Calculated properties

* F on O's site in amorphous In-Zn oxide (In:Zn = 1:5), at an O site originally bonded to Zn at 1.93 Å, Zn at 1.99 Å, Zn at 2.04 Å, Zn at 2.07 Å: HISS (remark: a learned potential made the glass; not checked against measurements; one site in one model) reaction energy for filling the oxygen vacancy with ½F2 (charge state 0 → +1, Fermi level at the CBM, negative if favorable) -5.85 eV, reaction energy for filling the oxygen vacancy with ½F2 (charge state +2 → +1, Fermi level at the CBM, negative if favorable) -5.45 eV
* Ir single adatom on one-layer MoS2, 3% biaxial stretch: r2SCAN+rVV10 (remark: this method missed its lab check on barriers) hopping barrier along the easiest diffusion direction 0.577 eV
* amorphous In-Ga-O with In:Ga = 2:1, O atom (neighbours Ga at 1.93 Å (which has 5 O), In at 2.11 Å (6 O), In at 2.18 Å (5 O); 1.87 Å from the defect) at an O vacancy (charge +2; the missing O was bonded to 3 In and 1 Ga; nearest metals Ga at 2.1 Å, In at 2.2 Å, In at 2.6 Å, In at 2.6 Å and Ga at 3.3 Å): r2SCAN with a full core hole (remark: such values missed their lab check; a learned potential made the glass) O K-edge onset energy relative to that of the same atom in the defect-free cell -0.14 eV, change in oxygen K-edge X-ray absorption centroid energy from that of the same atom without the defect 0.03 eV
* reaction Cu(acac)2* → Cu(CH3C(O)CHC(CH2)O)(acac)* + H* on Al/Cu-terminated θ-CuAl2(101), acac: acetylacetonate: harmonic transition-state theory on optB88-vdW//rev-vdW-DF2 (remark: the same calculation in rev-vdW-DF2 missed its lab check on barriers; it probably has a faster way to split) log10 k_fwd (s⁻¹) at 200 °C 4.8, log10 k_fwd (s⁻¹) at 300 °C 6.0, log10 k_fwd (s⁻¹) at 400 °C 6.9, log10 k_b (s⁻¹ per site, unit coverages) at 300 °C 8.9, log10 of the fraction of gas-phase collisions with the surface that lead to reaction at 300 °C 0.0
* thermal ALD of TiSi2 on Si/Ti-terminated C54-TiSi2(131) (axes a < b < c) from Ti(N(CH3)2)3Cp, then SiH4, doses: 10 Pa for 2 s then 100 Pa for 10 s, with 5 s purges: a mean-field microkinetic model on RPBE//rev-vdW-DF2 (worse than guessing on published processes) (remark: this model missed its lab check; the precursor already loosens a ligand as it lands; the model has no sink for the precursor's carbon, so any that stays limits growth; saturation is unsure, as dense layers rebuild the surface; no growth of TiSi2; that may be false, as this functional puts deposition too far uphill) net Si loading per cycle at T = 100 °C 0.00 atoms/nm², net Ti loading per cycle at T = 100 °C 0.00 atoms/nm², net Si loading per cycle at T = 200 °C 0.00 atoms/nm², net Ti loading per cycle at T = 200 °C 0.00 atoms/nm², net Si loading per cycle at T = 300 °C 0.00 atoms/nm², net Ti loading per cycle at T = 300 °C 0.00 atoms/nm²
* amorphous Ga-Zn-O with Ga:Zn = 1:5, Zn atom (bonded to 4 O; 3.85 Å from the defect) at an O vacancy (charge +2; the missing O was bonded to 1 Ga and 2 Zn; nearest metals Ga at 2.4 Å, Zn at 2.7 Å, Zn at 2.7 Å, Zn at 2.7 Å and Zn at 2.8 Å): r2SCAN (remark: not checked against measurements; a learned potential made the glass; without the cell's charged background, about 0.2 eV higher per unit of positive charge; with the core hole its sign may differ) initial-state ΔBE(Zn 1s) vs. the Zn mean in the defect-free film 0.20 eV, Zn 1s binding energy shift in the initial-state approximation, relative to the same atom without the defect 0.12 eV
* OH-terminated amorphous SiO2 (4.1 OH nm⁻²), O atom (in a molecule with no bond to the surface; bonded to C; accepting 2 H bonds from O) of intact adsorbed HCHO, adsorption density 0.69 nm⁻²: PBEsol ΔSCF on r2SCAN+rVV10 geometries (remark: not checked against measurements; one small patch, and a learned potential made the glass; the surface is metastable, as it has a lower form; at best metastable, as a reacted form is lower; less sure, as electrons probably drifted into a level that the hole pulls down) O 1s binding energy shift relative to O bonded to C in gas-phase HCHO 0.07 eV
* amorphous Al2O3 on monolayer MoS2, O dangling bond (backed by two Al) with F in place of the O (charge 0; 2.0 Å into the amorphous Al2O3 from the interface; nearest its centre are F at 0.0 Å, Al at 1.8 Å and Al at 2.0 Å) in a stack: PBEsol on HSE06+D3(BJ) geometries (remark: atoms' shifts narrowly missed their lab check; one small model of the interface) initial-state shift in the 1s binding energy of one oxygen atom caused by the defect centered 3.5 Å away 0.00 eV, initial-state shift in the 1s binding energy of one oxygen atom caused by the defect centered 3.6 Å away 0.07 eV, initial-state shift in the 2p binding energy of one sulfur atom caused by the defect centered 3.7 Å away -0.09 eV, initial-state shift in the 2p binding energy of one aluminum atom caused by the defect centered 3.8 Å away 0.00 eV
* bare h-La2O3(0001), surface O atom (bonded to 3 La, and to Si of the adsorbate; 0.6 Å above the adsorbate-free surface's top heavy atom) beside intact adsorbed SiMe2(NMe2)2, adsorption density 0.83 nm⁻²: HSE06 ΔSCF on r2SCAN+rVV10 geometries (remark: its lab check passed, but had no case like this; a little less sure, as it converged slowly) BE(O 1s) relative to E_vac of the surface prior to adsorption (single-line experimental calibration) 534.44 eV
* monoclinic hafnium(IV) oxide, (Li_i–Sr_Hf) defect complex, minimum-energy configuration at every charge state: HSE06 (remark: not checked against measurements) relaxation volume at charge -1, Fermi level at the top of the valence band 16.3 Å^3, charge-state -1 relaxation volume, Fermi level pinned to the conduction band edge 16.3 Å^3, dΔE_f/dε for (001) in-plane biaxial strain (positive in tension), q = -1, ε_F = 0 at the VBM -335 meV/%, linear coefficient of E_f(ε) for uniaxial stress in the [100] direction, ε > 0 in tension, charge state -1, ε_F at the VBM -162 meV/%
* wurtzite aluminium nitride (space group P63mc, hexagonal), point defect Tc_Al, charge -2, spin 2, about Cs symmetry, nucleus: Tc with 4 N at 2.13 to 2.28 Å, part of the defect and with the most spin: DD-PBE0 on HSE06 geometries ∫(ρ↑ − ρ↓) dV over the atom's Voronoi cell 2.922 electrons
* ruthenium monoaluminide (space group Pm-3m, cubic), In diffusing by the vacancy mechanism, substitutional on the Al site, paired with V_Al: RPBE on r2SCAN geometries (remark: not checked against measurements; a structure wasn't relaxed in its final electronic state; the vacancy wasn't relaxed in its final electronic state; in the lowest pair an atom of Ru has filled the Al vacancy and left its own site empty) solute–vacancy binding energy (positive = attractive) 0.44 eV
* Mg-Ta codoped zincblende GaN with 8.33% and 4.17% of the cations replaced, respectively, 0 GPa, Ga42Mg4Ta2N48 quasirandom supercell, single configuration: r2SCAN (remark: the same calculation in HSE06 missed its lab check) calculated energy gap (counting any defect levels) 1.69 eV
* 3C-SiC (space group F-43m), P on Si's site next to a vacancy of C, 3C polytype, charge 0, spin 1/2, about Cs symmetry, nucleus: Si with 4 C at 1.88 to 1.89 Å, 3.05 Å from the atom with the most spin, mean of 2 alike: DD-PBE0 on HSE06 geometries (remark: the isotropic part lacks core polarization) A_iso(²⁹Si) -15.2 MHz, ²⁹Si anisotropic hyperfine parameter b (with A∥ = a + 2b) -1.26 MHz
* gaseous Y(NHMe)3, name: tris(methylamido)yttrium: G0W0@ωB97X-D3(BJ)//ωB97X-D3(BJ) (remark: not checked against measurements) IE of occupied level 7, numbered from the top with degenerate levels merged 14.3 eV, IE of occupied level 8, numbered from the top with degenerate levels merged 15.1 eV, IE of occupied level 9, numbered from the top with degenerate levels merged 15.4 eV, IE of occupied level 10, numbered from the top with degenerate levels merged 20.8 eV, IE of occupied level 11, numbered from the top with degenerate levels merged 25.7 eV, IE of occupied level 12, numbered from the top with degenerate levels merged 31.3 eV
* thermal ALD of Co on Co(0001) from CoCl2, then B2H6, doses: 10 Pa for 2 s then 100 Pa for 10 s, with 5 s purges: a mean-field microkinetic model on RPBE//rev-vdW-DF2 (worse than guessing on published processes) (remark: this model missed its lab check; growth may be false or begin too cold, as the functionals may put it too far downhill; saturation is unsure, as dense layers rebuild the surface; self-limited growth, with solid CoB favoured) net Co loading per cycle at T = 100 °C 7.2 atoms/nm²
* (0001)-oriented β-Si3N4 with 6.0 NH2 and 6.0 NH surface species per nm², band of the symmetric C-H stretch of CH2 bonded to two C (one mode per cell) at the reacting site after the step N-H* + Ru(EtCp)(dmpd) → N-Ru(EtCp)* + Hdmpd (dmpd = 2,4-dimethylpentadienyl), A_cell = 1.5 nm²: PBEsol (remark: the product may have lower forms) average bond length for the stretching mode 1.110 Å
* HfSiO4 (space group I41/amd), B on Si's site next to La on Hf's site, in its lowest form at each charge: HSE06 (remark: the supercell may bias an open shell's anisotropy; not checked against measurements) thermodynamic transition level ε(0/-1) relative to the valence band maximum at a hydrostatic volumetric strain of -1.5% 1.584 eV, thermodynamic transition level ε(0/-1) relative to the valence band maximum at a hydrostatic volumetric strain of +1.5% 1.650 eV, ε(0/-1) − E_VBM at -2% biaxial (001) strain 1.692 eV, ε(0/-1) − E_VBM at +2% biaxial (001) strain 1.626 eV, (0/-1) charge transition level above the VBM at -1% strain under uniaxial stress along [100], most favorable defect orientation 1.628 eV, (0/-1) charge transition level above the VBM at +1% strain under uniaxial stress along [100], most favorable defect orientation 1.604 eV
* H interstitial near the SiO2–Si(111) interface, 9.0 Å within the Si at interface 2, 2 Si bonding partners in the +1 state and 1 Si in the -1 state, E_F = VBM(Si), H2 molecule as reference: HISS (remark: one site in one model; not checked against measurements) ΔH_f (q = +1) 0.68 eV, ΔH_f (q = 0) 1.88 eV, ΔH_f (q = -1) 2.85 eV
* antipolar orthorhombic (Pbca) HfO2 with Ba on 3.12% of the cation sites and W on 3.12% of the cation sites, stress-free, one quasi-random Hf30BaWO64 cell: LDA (remark: not checked against measurements) calculated energy gap (counting any defect levels) 2.03 eV
* Be-doped, O-deficient tetragonal Hf0.5Zr0.5O2 (P42/nmc) with Be on 3.12% of cation sites and compensating vacancies on 1.56% of O sites, coherent with the (001) plane of the polar phase at -2% biaxial strain, in its own most stable orientation, one SQS supercell (Zr16Hf15BeO63): LDA (remark: the same calculation in r2SCAN+rVV10 missed its lab check) total energy relative to the ferroelectric orthorhombic (Pca2_1) film -5.3 meV per formula unit
* Ir(111) surface with a 1/4 ML (2×2) oxygen overlayer in fcc hollow sites, reacted AlH3(NMe3) (split into C3H11AlN (on Ir and O) and H (on Ir)), adsorption density 0.98 nm⁻²: r2SCAN on r2SCAN+rVV10 geometries (remark: other products may be lower) WF after adsorption 3.46 eV
* Na interstitial in a-Sc2O3, +1 charge state, average over supercells: RPA on r2SCAN's orbitals (remark: not checked against measurements; a learned potential made the glass; a lower path may be missing; from 1 of 2 cells) change in the 10 Å migration barrier from the lowest site, relative to r2SCAN 0.09 eV
* Hf0.5Zr0.5O2 (polar orthorhombic Pca2₁) doped with Ba on 3.12% of the cation sublattice and charge-balanced by vacancies on 1.56% of O sites, coherent with the (111) plane of the polar phase at -2% biaxial strain, in its own most stable orientation, one SQS supercell (Zr16Hf15BaO63): HSE06 on r2SCAN+rVV10 geometries (remark: not checked against measurements) offset of the highest occupied level from that of the polar Pca2_1 film, aligned at the anions 0.00 eV, conduction band edge relative to that of the polar Pca21 film, with levels aligned at the anions 0.00 eV